Calculated properties

crystal; space group; case; theory; remark; result
triclinic Cs6Na3Ir3O2Cl16; P1; dopant pair: middle; optPBE-vdW; doubtful: it includes the strain energy of another functional's geometry; pair interaction energy E_int (negative values indicate attraction) -0.025 eV
trigonal LaScNi2Sn2; P-3m1; -; optB88-vdW; -; "elastic stiffness constant C33 118.9 GPa; elastic stiffness constant C44 45.64 GPa; Poisson's ratio from the Hill-averaged bulk and shear moduli 0.294"
hexagonal ZrPtSi; P-62m; (10-10) slab, film 9.5 angstroms in thickness; HSE; -; E_vac − E_F 4.33 eV
monoclinic NaYO2; C2/c; neutral Na-on-Y antisite (site 2 of 2), 32-atom host supercell, chemical potentials taken from the elemental phases; LDA; doubtful: it includes the strain energy of another functional's geometry; E_f 9.10 eV